Computed values

compound  system  functional  remark  molecular adsorption energy (negative if bound) [eV]
bare Ru(0001)  bis(ethylcyclopentadienyl)ruthenium adsorbed on a full inhibitor layer of butylsilane (bound by SiH3(nBu) → SiC4H10* + H2; 6.3 per nm²), 1.57 nm² cell  optB88-vdW//r2SCAN+rVV10  not checked against measurements; the reference layer relaxed to a lower form  -0.91
bare TiN(100) slab  RuO4 adsorbed on a full inhibitor layer of butanoic acid (bound by nPrCOOH → C4H7O2* + ½ H2; 5.6 per nm²), surface cell area 1.78 nm²  r2SCAN+rVV10  not checked against measurements; the adsorbed precursor is ionized, so this holds only at about one per cell  -1.28
clean W(110)  Mo(C6H6)2 adsorbed on a full inhibitor layer of aniline (bound by aniline → C6H6N* + ½ H2; 2.7 per nm²), less one molecule per cell,, surface cell area 1.48 nm²  rev-vdW-DF2//r2SCAN+rVV10  not checked against measurements; a structure isn't fully relaxed  -0.83
(101)-oriented α-cristobalite SiO2 with single ≡Si–OH groups at a surface concentration of 4.9 nm⁻²  tetrakis(ethylmethylamido)hafnium adsorbed, surface cell area 1.63 nm²  r2SCAN+rVV10  not checked against measurements  -1.17